Ge–Ge bond cleavage by water in the Ge cluster model Ge(GeH$_3$)$_2$F-GeH$_3$ in the aqueous phase, model with 3 extra explicit waters, reacting directly in pure water without forming an adduct
functional: PBE0-D3(BJ)/SMD//B3LYP-D4
remark: this method missed its lab check; a lower path may exist; ωB97M-V's barriers for Ge and SiGe are far above those from measured etch rates
effective activation Gibbs energy at 25 °C (maximum rise above the lowest preceding minimum, reactants included): 149.4 kJ mol⁻¹
lg(k/s⁻¹) per bond from Eyring theory in pure H2O at 25 °C: -13.4

gallium(III) arsenide (P6$_3$mc), growth-type intrinsic stacking fault (I1) on (0001)
functional: LDA on r2SCAN geometries
change in electron potential energy across the fault in the direction of the cation face: 0.003 eV

an isolated pair of neutral F and Ne atoms, lowest electronic state found, head-on collision, by centre-of-mass energy
functional: scalar-relativistic LDA
remark: not checked against measurements
distance of closest approach at 1 eV: 1.548 Å
distance of closest approach at 3 eV: 1.380 Å
distance of closest approach at 10 eV: 1.163 Å
distance of closest approach at 30 eV: 0.884 Å
distance of closest approach at 100 eV: 0.640 Å
distance of closest approach at 300 eV: 0.4637 Å

the gas-phase dissociative electron attachment e⁻ + BHCl2 → BHCl⁻ + Cl
functional: r2SCAN-D4//ωB97X-D3(BJ)
remark: not checked against measurements
thermodynamic threshold energy at 0 K: 4.67 eV

the aqueous cleavage of the Si-H bond of SiH(SiH3)2-H (a cluster model of silicon) by water, 1 further explicit water, in pure water, direct path with no adduct
functional: PBE0-D3(BJ)/SMD//B3LYP-D4
remark: this method missed its lab check; the change with temperature is unreliable
lg(k/s⁻¹) per bond from Eyring theory in pure H2O at 80 °C: -10.9
lg(k/s⁻¹) per bond from Eyring theory in pure H2O at 160 °C: -7.9

gaseous InMe2(SiH3)⁺, doublet, cation of: dimethyl(silyl)indium
functional: ωB97X-D3(BJ)
Hirshfeld atomic charge of In: 0.73 e
Hirshfeld charge on each CH3 ligand: -0.01 e
Hirshfeld charge of the silyl group: 0.30 e
integrated spin density on the In atom (Hirshfeld partitioning): 0.23
Hirshfeld spin population on each methyl ligand: 0.07
silyl Hirshfeld spin population: 0.63

diamond (carbon), As–vacancy pair (As$_\text{C}$–Vac$_\text{C}$), lowest-energy structure taken separately for each charge
functional: HSE06
defect level E(+1/0) − E$_v$, hydrostatic strain with ΔV/V₀ = -1.5%: 0.530 eV
defect level E(+1/0) − E$_v$, hydrostatic strain with ΔV/V₀ = +1.5%: 0.553 eV
thermodynamic transition level +1/0 above the valence band edge for -2% biaxial strain on (001), in the most stable defect orientation: 0.288 eV
thermodynamic transition level +1/0 above the valence band edge for +2% biaxial strain on (001), in the most stable defect orientation: 0.252 eV
(+1/0) charge transition level above the VBM at -1% strain under uniaxial stress along [110], most favorable defect orientation: 0.467 eV
(+1/0) charge transition level above the VBM at +1% strain under uniaxial stress along [110], most favorable defect orientation: 0.450 eV

gas-phase dissociative electron attachment e⁻ + GeMeI → GeMe + I⁻
functional: B2GP-PLYP-D3(BJ)//ωB97X-D3(BJ)
remark: not checked against measurements
thermodynamic threshold energy at 0 K: 0.01 eV

an O vacancy near the interface of amorphous ZrO2 on amorphous SiO2, 1.2 Å into the amorphous ZrO2 from interface 1, total charge 0, reaction: the O vacancy + H2 → 2 H on its cations
functional: HISS
remark: one path at one site in one model; the bonds that change differ from those named; the H2 is bound to the site; may include a change elsewhere in the stack; not checked against measurements
energy of the initial state with respect to the neutral site plus free H$_2$: 0.45 eV
apparent activation energy relative to the separated neutral site and gas-phase H$_2$: 0.61 eV
energy of the final state with respect to the neutral site plus free H$_2$: -1.18 eV

wurtzite zinc(II) oxide, N atom occupying an O lattice site (N$_\text{O}$), net magnetization 2 μB (q = +1), 1 μB (q = 0)
functional: DD-r2SCAN
remark: one charge is never the lowest (negative U); such barriers missed their lab check, and real ones can be far lower
Marcus electron-capture barrier, q = +1: 0.82 eV
activation barrier for capture of a hole at charge 0, Marcus model: 0.00 eV

aqueous cleavage of the Si-O bond of Si(OH)2-O in the ring Si(OH)2O(SiH2O)4 (a cluster model of SiO2) by OH⁻, associative pathway, 3 additional explicit waters, etchant concentration 1 mol/L
functional: PBE0-D3(BJ)/SMD//B3LYP-D4
remark: this method missed its lab check
G(reactant complex) − G(separated reactants) at 25 °C: -27.7 kJ mol⁻¹
ΔG‡(TS1) vs. separated reactants (Si–O formation + H transfer, 25 °C): 40.7 kJ mol⁻¹
Gibbs energy of the addition intermediate at 25 °C measured from the isolated reactants: 6.4 kJ mol⁻¹
Gibbs free energy change ΔG on going from the separated reactants to the second TS (Si–O scission) at 25 °C: 25.5 kJ mol⁻¹
relative Gibbs energy of the post-reaction complex (25 °C, separated reactants as zero): -32.0 kJ mol⁻¹

Sc-substituted GaN in the layered hexagonal phase, kept flat, with Sc at 50% cation-site occupancy, Ga$_{24}$Sc$_{24}$N$_{48}$ SQS supercell, one configuration, coherent with wurtzite (0001) at -1% biaxial strain
functional: PBEsol
remark: not checked against measurements
energy referenced to the wurtzite film: 211.9 meV per formula unit

gas-phase ion-pair formation e⁻ + Ni(OMe) → Ni⁺ + OCH3⁻ + e⁻
functional: CCSD(T)//ωB97X-D3(BJ)
remark: not checked against measurements; spin-contaminated
thermodynamic threshold energy at 0 K: 8.93 eV

Al2O3 on cation-terminated In0.5Ga0.5As(001), model's 48 As atoms bonded to two Ga and two In in the In0.5Ga0.5As in a stack
functional: PBEsol on HSE06 geometries
remark: atoms' shifts narrowly missed their lab check; one small model of the interface; the alloy is an ordered stand-in
mean initial-state As 3d binding energy shift relative to the average in the In$_{0.5}$Ga$_{0.5}$As interior: -0.02 eV
min. initial-state As 3d CLS (vs. In$_{0.5}$Ga$_{0.5}$As interior average): -0.43 eV
maximum initial-state As 3d binding energy shift relative to the average line inside the In$_{0.5}$Ga$_{0.5}$As: 0.16 eV

bare RuAl(110), Cl atom (bonded to Si, and to Ru of the surface; one of 2 alike) of intact adsorbed SiCl4, coverage 1.00 per nm²
functional: r2SCAN+rVV10
remark: at best metastable, as a reacted form is lower
bond distance R(Cl–Si): 2.05 Å
adsorbate–substrate bond distance d(Cl–Ru): 2.61 Å
height along the surface normal, measured from the adsorbate-free slab's topmost heavy atom: 2.7 Å

the gas-phase dissociation TiCp2Cl2 → TiCpCl2 + Cp
functional: r2SCAN-D4//ωB97X-D3(BJ)
remark: not checked against measurements
ΔE$_{diss}$(0 K): 2.34 eV

the gas-phase ion-pair formation e⁻ + Hf(NMe2)2(OH) → Hf(NMe2)2⁺ + OH⁻ + e⁻
functional: ωB97M-V//ωB97X-D3(BJ)
remark: not checked against measurements
thermodynamic threshold energy at 0 K: 9.53 eV

free-standing (011) slab of antipolar orthorhombic (Pbca) ZrO$_2$ with 5 cation layers, indices in the a, b, c = 10.1, 5.3, 5.1 Å setting, adsorbate-free
functional: one-shot HSE06 on r2SCAN+rVV10 orbitals and geometries
remark: this method missed its lab check; the k-mesh can miss a band edge
ionization energy from the bulk VBM averaged over both surfaces: 7.51 eV

ZrBr4 adsorbed on Si-terminated ZrSi2(021) (axes c < a < b)
functional: detailed balance with unit sticking on rev-vdW-DF2
remark: this method missed its lab check on binding energies
log10 of the rate constant for desorption in s⁻¹ at 200 °C: -0.2
log10 of the rate constant for desorption in s⁻¹ at 300 °C: 2.9
log10 of the rate constant for desorption in s⁻¹ at 400 °C: 5.0

amorphous In-Ga-Zn oxide (In:Ga:Zn = 4:2:3), O atom (bonded to 2 In and 1 Zn at 1.80 to 2.14 Å), defect-free, quenched sample 1
functional: LAK on r2SCAN geometries
remark: such values missed their lab check; a learned potential made the glass
C_Q(¹⁷O): 5.22 MHz

dissociative electron attachment to gas-phase Sn(OH)$_2$ forming OH⁻ and Sn(OH)
functional: PBE0-D3(BJ)//ωB97X-D3(BJ)
remark: not checked against measurements
thermodynamic threshold energy at 0 K: 2.40 eV

Se-doped InAs (F-43m, 2.8×10²⁰ cm⁻³, 1.56% of As sites substituted), neutral impurity under periodic boundary conditions, site-symmetry group -43m, cell constrained to the undoped r2SCAN+rVV10 lattice
functional: r2SCAN
remark: not checked against measurements
mean NN distance d$_{NN}$ of Se: 2.744 Å
shift of Se away from its nominal lattice site: 0.00 Å
average distance from the original host atom to its nearest neighbors before substitution: 2.634 Å

m-HfO$_2$ (100) slab in vacuum (P21/c, 6 cation layers), adsorbate density 4 H$_2$O/27 Å² on each face
functional: r2SCAN+rVV10
remark: not checked against measurements
mean q$_{Bader}$ of H$_2$O at the surface (cation coordination number 0): 0.00 e

indium gallium zinc oxide (P2/m), F–F complex (F$_\text{O}$–F$_\text{i}$), Ga and Zn ordered in rows, charge +2, spin 1, on the O site with 2 Ga and 2 Zn at a mean 1.99 Å, about C1 symmetry, nucleus: O with 1 Ga at 1.94 Å and 2 Zn at 2.05 Å, with the most spin
functional: HSE06
remark: the defect's images may have set the spin's place
atomic p spin population ρ$_p$ (PAW sphere): 0.634 electrons